Calculations on a top La atom (originally bonded to 6 O) carrying 2 acnac (the surface has 2 H on its O atoms; acnac = 4-iminopent-2-en-2-olate) on bare (0001) surface of hexagonal La2O3 (1.20 nm² cell) with r2SCAN+rVV10 (remark: crowded by its periodic images) yield a QTAIM charge of the La atom of 2.16 e, a total Bader charge on the ligands of -1.63 e, a displacement of the La atom toward the vacuum of 0.23 angstrom, a minimum bond length of the La atom to the surface of 2.38 angstrom and a number of surface atoms still bonded to the La atom of 5.
With r²SCAN, we obtain for a La_Dy center in cubic dysprosium oxide (on the 8a site with 6 O neighbours at a mean 2.28 Å) (remark: this charge state isn't settled) a net atomic charge of La from Bader analysis, defect charge state +2 of 2.12 e.